DFT results

Calculations on BiHg2F5 [Pmc21] with r²SCAN, of the electrons alone, at long wavelengths yield a refractive index of 1.865 and a birefringence of 0.331.
Calculations on RhPS [Pca2$_{1}$] with r²SCAN, of the electrons alone yield a refractive index of 3.900 and a birefringence of 0.018.
With r²SCAN, of the electrons alone, at long wavelengths, we obtain for In$_{2}$(TeO$_{3}$)$_{3}$ [Pnma] a refractive index of 2.111 and a birefringence of 0.124.
With r²SCAN, of the electrons alone, at long wavelengths, we obtain for Zn(IO$_{3}$)$_{2}$ [P2$_{1}$] a refractive index of 1.972 and a birefringence of 0.158.
Calculations on C3N4 [I-42m] with r²SCAN, of the electrons alone yield a refractive index of 2.253 and a birefringence of 0.011.
Calculations on RbYMo$_{2}$O$_{8}$ [Pbcn] with r²SCAN, of the electrons alone, at long wavelengths yield a refractive index of 1.797 and a birefringence of 0.098.
With r²SCAN, of the electrons alone, at long wavelengths, we obtain for InSbSe$_{2}$ [R3m] a refractive index of 4.434 and a birefringence of 0.263.
With r²SCAN, of the electrons alone, at long wavelengths, we obtain for Zr$_{3}$GeO$_{7}$ [R3m] a refractive index of 2.369 and a birefringence of 0.008.
With HSE06, of the electrons alone, at long wavelengths, we obtain for TiOF2 [Pm] a refractive index of 1.727 and a birefringence of 0.341.
Calculations on K$_{3}$Lu(PO$_{4}$)$_{2}$ [P$\bar{3}$m1] with r²SCAN, of the electrons alone, at long wavelengths yield a refractive index of 1.622 and a birefringence of 0.022.
Calculations on MgCO3 [R32] with r²SCAN, of the electrons alone, at long wavelengths yield a refractive index of 1.621 and a birefringence of 0.177. Experimentally, MgCO3 (magnesite, R-3c) has a size of the birefringence of 0.191 (at 589 nm, uniaxial negative). Experimentally, MgCO3 (trigonal) has a refractive index of 1.7 (at 589 nm, higher of two listed values).
Calculations on V$_{2}$MoO$_{8}$ [Cm] with r²SCAN, of the electrons alone, at long wavelengths yield a refractive index of 2.291 and a birefringence of 0.594.
With PBEsol, of the electrons alone, at long wavelengths, we obtain for NaScF$_{4}$ [P4/nbm] a refractive index of 1.540 and a birefringence of 0.062. Experimentally, NaScF4 (hexagonal) has a refractive index of 1.431 (at 589 nm, in the basal plane).
With r²SCAN, of the electrons alone, we obtain for RbBiSe2 [R-3m] a refractive index of 2.837 and a birefringence of 0.863.
Calculations on Li$_{2}$WO$_{4}$·H$_{2}$O [P2$_{1}$] with r²SCAN, of the electrons alone, at long wavelengths yield a refractive index of 1.579 and a birefringence of 0.037.
With r²SCAN, of the electrons alone, we obtain for MoSI [F$\bar{4}$3m] a refractive index of 2.916 and a birefringence of 0.000.
Calculations on CsTa(BO3)2 [R-3m] with r²SCAN, of the electrons alone, at long wavelengths yield a refractive index of 1.782 and a birefringence of 0.221.
With r²SCAN, of the electrons alone, at long wavelengths, we obtain for Bi2GaReO8 [Pm] a refractive index of 2.063 and a birefringence of 0.209.
With r²SCAN, of the electrons alone, at long wavelengths, we obtain for RbNaSiO$_{3}$ [Cmce] a refractive index of 1.520 and a birefringence of 0.025.
Calculations on RbNaTa$_{2}$O$_{6}$ [Pmm2] with PBEsol, of the electrons alone yield a refractive index of 2.314 and a birefringence of 0.029.
With r²SCAN, of the electrons alone, at long wavelengths, we obtain for LiBH$_{4}$ [Cc] a refractive index of 1.583 and a birefringence of 0.020.
With r²SCAN, of the electrons alone, we obtain for BaH$_{2}$TeO$_{2}$F$_{4}$ [Pmn2$_{1}$] a refractive index of 1.636 and a birefringence of 0.065.
Calculations on LiF [Cmc2$_{1}$] with r²SCAN, of the electrons alone, at long wavelengths yield a refractive index of 1.348 and a birefringence of 0.005. Measurements on LiF (Fm-3m) find a refractive index of 1.3943 (single crystal, at 589 nm).
Calculations on ErSc$_{3}$O$_{6}$ [I2$_{1}$2$_{1}$2$_{1}$] with r²SCAN, of the electrons alone, at long wavelengths yield a refractive index of 2.033 and a birefringence of 0.005.
With r²SCAN, of the electrons alone, at long wavelengths, we obtain for NaBa$_{4}$Bi$_{3}$O$_{12}$ [Im$\bar{3}$m] a refractive index of 2.160 and a birefringence of 0.000.
With r²SCAN, of the electrons alone, we obtain for NaNO$_{3}$ [P$\bar{6}$2c] a refractive index of 1.433 and a birefringence of 0.177. Experimentally, NaNO3 (nitratine, R-3c) has a refractive index of 1.5 (at 589 nm, mean refractive index). Experimentally, NaNO3 (soda-niter, R-3c) has a size of the birefringence of 0.251 (single crystal, at 589 nm).
Calculations on K2NiF4-type Rb2ZnF4 [I4/mmm] with r²SCAN, of the electrons alone, at long wavelengths yield a refractive index of 1.484 and a birefringence of 0.009.
With r²SCAN, of the electrons alone, at long wavelengths, we obtain for Sb$_{2}$SiO$_{5}$ [C2/c] a refractive index of 1.854 and a birefringence of 0.260.
With PBEsol, of the electrons alone, we obtain for Be$_{2}$Al$_{2}$S$_{5}$ [C2] a refractive index of 2.318 and a birefringence of 0.008.
Calculations on NaOH [Imm2] with r²SCAN, of the electrons alone, at long wavelengths yield a refractive index of 1.510 and a birefringence of 0.031. Measurements on NaOH (orthorhombic, Cmcm) find a refractive index of 1.472 (at 589 nm, greatest principal value).
With r²SCAN, of the electrons alone, we obtain for LiTcO$_{4}$ [Cmcm] a refractive index of 1.755 and a birefringence of 0.020.
Calculations on RbBiO$_{2}$ [C2/c] with r²SCAN, of the electrons alone, at long wavelengths yield a refractive index of 1.930 and a birefringence of 0.316.